First-principles data

compound & symmetry & system & theory & remark & substitution energy [eV] \\
\hline
rhombohedral AgNCO & #148 & substitutional Ga on the Ag site, 1-in-6 replacement & GGA-PBEsol & - & 0.18 \\
tetragonal YAuO & #129 & substitutional Zr on the Y site, 1-in-8 replacement & GGA-PBEsol & - & 0.60 \\
cubic MgYCu$_{4}$ & #216 & substitutional Au on the Cu site, 1-in-16 replacement & r2SCAN-L & doubtful: it includes the strain energy of another functional's geometry & -0.54 \\
trigonal Sn$_{5}$Ge$_{7}$ & #143 & substitutional B on the Ge site (next to 4 Sn), 1-in-21 replacement & HSE & - & 1.03 \\
monoclinic Ga$_{3}$Al$_{4}$N$_{7}$ & #12 & substitutional Ge on the Al site (site 2 of 2), 1-in-16 replacement & GGA-PBEsol & doubtful: the cell isn't fully relaxed & 4.48 \\
CoPt4Ni3Si8 & Pm & Fe substituting for Pt (site 1 of 4), 1 in 8 & r²SCAN & - & 1.09 \\
α-MoB2 & P6/mmm & Y substituting for Mo, 1 in 8 & r²SCAN & - & -1.45 \\
orthorhombic Ti$_{6}$Co$_{5}$Cu & #71 & substitutional Pt on the Co site (site 2 of 3), 1-in-10 replacement & GGA-PBEsol & doubtful: it relaxed to a cell whose proportions differ from the given one's by over 8% & -0.76 \\
Ba6PtS5 & C2/m & Cl substituting for S (site 3 of 3), 1 in 15 & GGA-PBEsol & - & 0.13 \\
hexagonal HfNiP & #187 & substitutional Fe on the Ni site, 1-in-12 replacement & HSE & - & 2.07 \\
cubic Cu$_{2}$In & #227 & substitutional Ga on the In site, 1-in-8 replacement & r²SCAN & - & 0.24 \\
full-Heusler Co$_{2}$FeAl & - & substitutional In on the Fe site, 1-in-8 replacement & GGA-PBEsol & - & 1.14 \\
1T-SnSe$_{2}$ & - & substitutional Ti on the Sn site, 1-in-9 replacement & PET-OMat-S (machine-learned potential) & doubtful: it includes the strain energy of another functional's geometry & -1.81 \\
orthorhombic Mg$_{4}$La$_{2}$PtCu & #38 & substitutional Zn on the Cu site, 1-in-4 replacement & optB88-vdW & doubtful: it includes the strain energy of another functional's geometry & -0.03 \\
Ti2NiB2 & P4/mbm & Co substituting for Ni, 1 in 8 & GGA-PBEsol & - & -0.24 \\
triclinic Li$_{4}$TeO$_{5}$ & #2 & substitutional Mg on the Li site (site 2 of 5), 1-in-16 replacement & r²SCAN & - & 0.15 \\
rhombohedral Y$_{8}$SiSe$_{3}$S$_{4}$ & #166 & substitutional Te on the Se site, 1-in-6 replacement & DFT-LDA & doubtful: it includes the strain energy of another functional's geometry & 1.27 \\
rutile GeO2 & P42/mnm & Pt substituting for Ge, 1 in 8 & r2SCAN+rVV10 & - & 3.86 \\
tetragonal CaB$_{2}$C$_{2}$ & #140 & substitutional In on the Ca site, 1-in-8 replacement & r2SCAN+rVV10 & doubtful: it includes the strain energy of another functional's geometry & 4.60 \\
cubic Zr$_{4}$Ru$_{7}$Si$_{6}$ & #229 & substitutional Hf on the Zr site, 1-in-8 replacement & r²SCAN & - & 0.08 \\
monoclinic ordered Ge$_{0.125}$Si$_{0.875}$ & #13 & substitutional P on the Ge site, 1-in-4 replacement & MS-PBEl & doubtful: it includes the strain energy of another functional's geometry & 0.34 \\
trigonal Sn$_{3}$SeTe$_{2}$ & #164 & substitutional Sb on the Se site, 1-in-4 replacement & MS-PBEl & doubtful & 0.79 \\
trigonal YSc$_{2}$N$_{3}$ & #164 & substitutional Al on the Sc site, 1-in-8 replacement & r²SCAN & - & 2.71 \\
A15 V3Sb & Pm-3n & Sn substituting for Sb, 1 in 8 & HSE & - & 0.69 \\